Computed values

With DFT-r2SCAN, we obtain for ordered Mg₀.₇₅Zn₀.₂₅O (space group Cmmm, orthorhombic) (+2% biaxial strain parallel to (001)) an energy relative to the unstrained cell of 8.480 meV/atom and a mean in-plane stress, positive in tension of 7.287 GPa. With DFT-HSE06, we obtain for CoZn₂Al₆ (space group P6̄2m, hexagonal) a density of states within about 0.2 eV of the Fermi level of 0.306 states/eV per atom. Calculations on NaLuTe₂ (space group R3̄m, rhombohedral) with AM05 yield a volume of 30.0 Å³ per atom. Calculations on MgTaCo₂ (space group P4/mmm, tetragonal) (+1.6% biaxial strain parallel to (001)) with DFT-HSE06 (remark: doubtful) yield an energy relative to the unstrained cell of 5.795 meV/atom and a mean in-plane stress, positive in tension of 3.793 GPa.